- threefold-coordinated Ga atom with one dangling bond and three N neighbours, near the interface between HfO<sub>2</sub> and GaN(0001), 0.7 Å into the GaN from interface 1, the Ga face, (0001), of GaN against HfO2, total charge 0, reaction: Ga• + NH3 → Ga-NH2 + H: r²SCAN+rVV10 + transition-state theory with a kT/h prefactor (remark: one path at one site in one model; the released atom ends up bonded, not free; the products have a lower arrangement; the end differs between HSE06 and r2SCAN; not checked against measurements) log10 of the reverse-reaction rate per second with zero-point vibrational energy correction, 125 °C 8.5, log10 of the reverse-reaction rate per second with zero-point vibrational energy correction, 400 °C 10.5